First-principles data

We ran HSE06 on TaSiC2 (space group P-4m2) and found that its formation energy from the elements is 0.20 eV per atom.
When yttrium oxyiodide (space group P4/nmm, no. 129) is calculated with HSE06+D3(BJ) (remark: doubtful: it includes the strain energy of another functional's geometry), the formation energy from the elements is -3.14 eV per atom.